DFT results

[DFT (r2SCAN)] Co-Pd-Al compound CoPd2Al3 (No. 123): density of states at the Fermi level = 0.33 per eV per atom
[DFT (r2SCAN)] TiCoPt2 (P4/mmm) (remark: metallic, and in good metals electrons carry most of the heat): Pugh's ductility index (B/G) = 1.81, longitudinal wave speed c_L = 5.19 km s⁻¹, v_t = 2.93 km s⁻¹, mean acoustic wave velocity = 3.25 km s⁻¹, Θ_D = 402 K, amorphous limit of the lattice thermal conductivity = 1.1 W/(m K)
[DFT (r2SCAN)] Hf-Zr-Rh-Pd compound HfZrRhPd (No. 216): Hf 5d orbital occupancy per atom = 2.8, occupied Hf 5d band center relative to the Fermi level = -2.93 eV, Zr 4d orbital occupancy per atom = 2.9, occupied Zr 4d band center relative to the Fermi level = -2.80 eV, Rh 4d orbital occupancy per atom = 8.3, occupied Rh 4d band center relative to the Fermi level = -3.21 eV
[hybrid DFT (HSE06)] thallium lead chromium selenide (Tl3Pb2CrSe6) (No. 12): theoretical E_gap = 0.00 eV
[DFT (r2SCAN)] Ta-W compound TaW2 (No. 63): tantalum electric field gradient (V_zz) = -1.42 ×10²¹ V/m², EFG asymmetry parameter η at the Ta site = 0.95, Ta quadrupolar coupling constant C_Q (absolute value) = 109 MHz, frequency of the uppermost Ta NQR line = 21.0 MHz
[DFT (r2SCAN)] cesium cobalt osmium phosphide (CsCoOsP2) (No. 119): mean Bader atomic volume of cesium = 32.9 Å3, mean Bader atomic volume of cobalt = 12.1 Å3, mean Bader atomic volume of osmium = 19.3 Å3, mean Bader atomic volume of phosphorus = 21.5 Å3
[r²SCAN + spin-orbit coupling] Sc-Ta-Fe compound ScTaFe4 (No. 216): spin magnetization = 1.01 T
[r²SCAN shifted to the HSE06 gap] B1 Cd1 Li1 O3 (No. 2): n(0) = 1.73, high-frequency dielectric constant = 2.99, index of refraction at 589 nm = 1.75, birefringence in the long-wavelength limit = 0.075, refractive-index anisotropy at 589 nm = 0.081, V_d = 46
[hybrid DFT (HSE06)] Ag1 Cl6 K1 Te1 (No. 149): theoretical minimum direct band gap = 3.69 eV, theoretical fundamental gap including spin–orbit effects = 3.26 eV, theoretical minimum direct band gap with spin-orbit coupling = 3.29 eV
[r²SCAN+rVV10] As2 P1 (No. 8): m_e* = 0.34 m0
[r²SCAN+U] F1 O3 V2 (No. 38): mean net atomic charge of V from Bader analysis = 2.11 e, mean net atomic charge of O from Bader analysis = -1.15 e, mean net atomic charge of F from Bader analysis = -0.77 e
[DFT (r2SCAN)] O6 Ru1 Te1 Zn1 (No. 102): volume per atom = 10.9 Å³/atom
[DFT (r2SCAN)] As1 Cu2 Sb1 Sr1 (No. 129): interband part of Im ε(ω) at a photon energy of 0.5 eV = 48, interband part of Im ε(ω) at a photon energy of 0.75 eV = 39, interband part of Im ε(ω) at a photon energy of 1 eV = 15, interband part of Im ε(ω) at a photon energy of 1.25 eV = 6.5, interband part of Im ε(ω) at a photon energy of 1.5 eV = 5.6, interband part of Im ε(ω) at a photon energy of 2 eV = 3.9
[r²SCAN+rVV10] K2ScPuS4 (P2/m): minimum scandium–sulfur bond distance d_min = 2.62 angstrom, minimum plutonium–sulfur bond distance d_min = 2.78 angstrom, minimum potassium–sulfur bond distance d_min = 3.10 angstrom
[r²SCAN shifted to the HSE06 gap] Rb2KPu3O12 (R-3m): n(0) = 2.15, high-frequency dielectric constant = 4.62, index of refraction at 589 nm = 2.33, birefringence in the long-wavelength limit = 0.190, refractive-index anisotropy at 589 nm = 0.361, energy at which direct absorption first reaches 1 per micrometre = 2.91 eV
[DFT (r2SCAN)] B1 Ni4 P1 (No. 15): bandwidth of hyperbolic dispersion = 0.00 eV, avg. Im ε_inter for λ from 800 to 2500 nm = 31